optB86b-vdW gives AuSnTe in Pca21 a formation energy from the elements of -0.18 eV/atom. r2SCAN meta-GGA predicts that Al3 Dy2 Fe14 in R3m (remark: 4f moments left out) has a largest atom-resolved magnetic moment of 2.94 μB, a magnetisation μ0M of 1.49 T, a magnitude of the spin polarization at the Fermi level of 42 % and a lowest energy among non-FM spin configurations, referenced to FM of 74 meV per magnetic atom. Boltzmann equation in r2SCAN+U, with Pb's mass set to 50.9 predicts that tetragonal PbVO3 (temperature: 300, mass of: Pb, mass: 50.9) has an average phonon linewidth-to-frequency ratio at 300 K from the r2SCAN+U Boltzmann transport equation with the mass of one element modified of 1.60 %, a fraction of κL due to wave-like tunneling at 300 K from the r2SCAN+U Boltzmann transport equation with one element's atomic mass altered of 2.00 %, a ratio of four-phonon to total scattering for heat-transporting modes at T = 300 K in an r2SCAN+U BTE calculation with the mass of one atomic species altered of 6.0 % and a phonon MFP at 50% κL accumulation at 300 K from the r2SCAN+U BTE with the atomic mass of one element modified of 34.3 nm. phonons alone in r2SCAN, at 300 K predicts that Pd2 Sr2 Zn15 in R-3m has an electron λ_mfp (300 K, r2SCAN) of 8.4 nm. r2SCAN meta-GGA predicts that Ba2Cd3Sn in Fmmm has a volume of 33.2 A^3/atom. r2SCAN meta-GGA gives a (120)-oriented surface of As2 Ca1 Gd1 Pd2 in Pmn21 (remark: perhaps lowered by a distortion) a surface energy of 0.89 J/m². r2SCAN+rVV10 predicts that a (111)-oriented surface of Au2 Se2 Te1 in C2/m has a surface energy of 0.38 J/m². r2SCAN+rVV10 predicts that a (111)-oriented surface of O1 Sc3 Zr1 in P4/mmm has an E_vac − EF of 3.87 eV. r2SCAN meta-GGA predicts that B2 Cu2 S1 Se3 in C2 has a magnetic moment of 0.00 Bohr magnetons per atom. G0W0 with the Bethe-Salpeter equation (from r2SCAN) gives Al4 C2 S1 Se1 in P3m1 (remark: estimated for the indirect exciton, with the direct one at 4.20 eV) a computed optical energy gap from BSE on top of G0W0 of 3.56 eV. r2SCAN's bands fitted to HSE06's (with spin-orbit coupling) predicts that Al1 In1 Sb2 in I-42d has an energy gap Eg of the band structure used, at the HSE06+SOC level of 1.15 eV. r2SCAN meta-GGA predicts that In1 S8 Zr4 in R-3m has a computed band gap Eg of 0.00 eV. HSE06 hybrid DFT predicts that Al5 As3 Se3 in Pmm2 has a formation energy from the elements of -0.78 eV/atom. r2SCAN meta-GGA predicts that Tb5AsSe5 in C2/m (remark: 4f moments left out) has a magnetic moment of 0.00 Bohr magnetons per atom. phonons alone in r2SCAN, at 300 K gives In1 Sb2 Te4 in R-3m an electron λ_mfp (300 K, r2SCAN) of 1.5 nm. Boltzmann equation in r2SCAN+rVV10 gives rock-salt MgS in Fm-3m an off-diagonal fraction κOD/κL at 300 K (BTE, r2SCAN) of 0.98 %, a ratio of largest to smallest principal lattice thermal conductivity at 300 K from the phonon Boltzmann equation at the r²SCAN level of 1.00, a lattice thermal conductivity along the least conductive direction at 300 K (BTE, r2SCAN) of 19.05 W/(m·K), a r2SCAN BTE mode-averaged phonon linewidth normalized by frequency at 300 K of 1.21 % and an average lattice thermal conductivity at 300 K from the Boltzmann transport equation with r2SCAN of 19.05 W/(m·K).